Compound, Symmetry, Case, Theory, Remark, Result
intermetallic ScCuSn, P63mc, -, WC, -, density of states within about 0.2 eV of the Fermi energy 0.201 states/eV per atom
Co2NiAl, P4/mmm, -2% uniaxial strain along [110], PBEsol, -, density of states within about 0.2 eV of the Fermi energy 1.186 states/eV per atom; average electron speed at the Fermi level 1.889 10⁵ m/s; spin polarization ratio near the Fermi energy -70.88 %; max. atomic spin moment m_s 1.302 μ_B; strain energy 3.721 meV per atom; longitudinal stress in uniaxial tension (+) or compression (−) -5.615 GPa
intermetallic TiNbVW, F-43m, +0.75% biaxial strain in the (001) plane, HSE06, -, density of states within about 0.2 eV of the Fermi energy 1.296 states/eV per atom; average electron speed at the Fermi level 4.574 10⁵ m/s; strain energy 0.910 meV per atom; average in-plane stress (σ_xx + σ_yy)/2 (tensile > 0) 1.227 GPa
lanthanum aluminum telluride (La2AlTe), P4/mmm, -, PBEsol, -, density of states within about 0.2 eV of the Fermi energy 0.801 states/eV per atom; average electron speed at the Fermi level 3.099 10⁵ m/s; elastic constant C11 71.26 GPa; elastic constant C12 76.11 GPa; elastic constant C13 11.46 GPa; elastic constant C33 139.7 GPa
intermetallic CrNb, Pm-3m, -, MS2, -, density of states within about 0.2 eV of the Fermi energy 0.857 states/eV per atom; average electron speed at the Fermi level 5.454 10⁵ m/s
titanium tungsten niobium carbide (TiW2NbC2), Pm, on the lattice of TiTa2NbC2, PBEsol, -, "density of states within about 0.2 eV of the Fermi energy 0.376 states/eV per atom; directionally averaged bare plasma frequency 3.812 eV; bulk resistivity × MFP, directional mean 16.30 10⁻¹⁶ Ω m²"
magnesium iridium copper nitride (Mg2IrCuN2), Pmmm, -, HSE06, -, density of states within about 0.2 eV of the Fermi energy 0.113 states/eV per atom
intermetallic Cr5Pb, Cmmm, -, LDA, doubtful, density of states within about 0.2 eV of the Fermi energy 0.819 states/eV per atom; spin polarization ratio near the Fermi energy -33.12 %; max. atomic spin moment m_s 1.254 μ_B